First-principles data

According to DFT-r2SCAN, Ga3 Ru1 Sc1 (Pm-3m) has a wavelength of the reflectance dip of 400 nm and a R at the reflectance dip of 42 %. According to DFT-r2SCAN, Bi1 Ni2 Sb1 Sr1 (P21/m) has a wavelength of the reflectance dip of 480 nm and a R at the reflectance dip of 31 %.